Computed values

WS2, two-dimensional structure, -2% in-plane biaxial strain by PBEsol+SOC => electron affinity 5.49 eV
Sr4SiIBr3 (space group P-43m) by DFT (PBE) (remark: doubtful: the gap is so narrow that the bands may be inverted) => mean electron mass 0.13 m_e
Pb2HfTiO6 (space group Amm2) by SevenNet-l3i5 (machine-learned potential) => energy of formation -2.44 eV/atom
MgCdZn2O4 (space group P3m1), under biaxial strain of +2.25% in the (0001) plane, other dimensions fixed by DFT (PBE) => energy relative to the unstrained cell 9.340 meV/atom, mean in-plane stress, positive in tension 4.985 GPa